With hybrid DFT (HSE06), we obtain for BaMoF6 [R-3m, No. 166] a largest spin moment on one atom of 1.735 μB. With r2SCAN+SOC, we obtain for TiCu2F8 [P-3m1, No. 164] a largest spin moment on one atom of 0.827 μB and a largest orbital moment on one atom, in size of 0.003 μB. Calculations on CuFeCl3Br [P1, No. 1] with TASK yield a largest spin moment on one atom of 3.942 μB. Calculations on Mo4GaS8 [F-43m, No. 216] with optB88-vdW (remark: doubtful: the smearing may have much effect on the result) yield a largest spin moment on one atom of 0.002 μB. With HISS, we obtain for the (11-20) surface of CoRhF6 [R-3] (7.4 Å film) a largest spin moment on one atom of 3.355 μB. With vdW-DF-cx+SOC, we obtain for KNaMnH6 [F-43m, No. 216] a largest spin moment on one atom of 3.044 μB and a largest orbital moment on one atom, in size of 0.001 μB. With HISS, we obtain for a U2N2Te(101) slab [I4/mmm, No. 139] (11.0 Å thick) a largest spin moment on one atom of 1.645 μB. Calculations on a (110) film of FePd2Zn (thickness ≈ 8 Å, Ga substituted for the outermost Zn) with vdW-DF-cx yield a largest spin moment on one atom of 3.217 μB. Calculations on double perovskite La2NiRuO6 with r2SCAN+rVV10 yield a largest spin moment on one atom of 1.659 μB. Calculations on FrCoF3 [P63/mmc, No. 194] with TASK yield a largest spin moment on one atom of 2.747 μB. With hybrid DFT (HSE06), we obtain for In2TiFCl4 [P4/mmm] a largest spin moment on one atom of 0.870 μB. With hybrid DFT (HSE06), we obtain for a sheet of FeGeOSe [Pca21, No. 29] (layer count 1) (remark: not the ground state) a largest spin moment on one atom of 3.438 μB. With HSEsol, we obtain for Ba3UAgS6 [R-3c, No. 167] a largest spin moment on one atom of 1.211 μB. Calculations on a (0001)-oriented surface of americium trichloride (AmCl3) [P63/m, No. 176] (4.1 Å thick) with LDA+U (remark: doubtful: the result may have an error that comes from the set-up or the analysis) yield a largest spin moment on one atom of 5.685 μB. With hybrid DFT (HSE06), we obtain for a (010) film of Mn2Ag2AlS6 (slab thickness of about 10 Å, indexed in the ordered cell, S atoms nearest the surface replaced with O) a largest spin moment on one atom of 3.235 μB. Calculations on KNiIrCl6 [P312, No. 149] with DFT (PBEsol) yield a largest spin moment on one atom of 1.403 μB.